First-principles data

## gas-phase dissociative electron attachment e⁻ + GaH3(SMe2) → GaH2(SMe2) + H⁻
B2GP-PLYP-D3(BJ)//ωB97X-D3(BJ) results
remark: not checked against measurements
0 K thermochemical threshold energy: 2.92 eV

## gas-phase dissociative ionization e⁻ + SiF3(OtBu) → SiF3 + OtBu⁺ (rearranged) + 2 e⁻
B2GP-PLYP-D3(BJ)//ωB97X-D3(BJ) results
remark: not checked against measurements
0 K thermochemical threshold energy: 11.33 eV

## the gas-phase ion-pair formation e⁻ + InEt(hmds) → InEt⁺ + hmds⁻ + e⁻, hmds: bis(trimethylsilyl)amido
B2GP-PLYP-D3(BJ)//ωB97X-D3(BJ) results
remark: not checked against measurements
0 K thermochemical threshold energy: 6.48 eV

## gas-phase dissociative electron attachment e⁻ + SiCpF → SiF + Cp⁻
r²SCAN-D4//ωB97X-D3(BJ) results
remark: not checked against measurements
0 K thermochemical threshold energy: 1.51 eV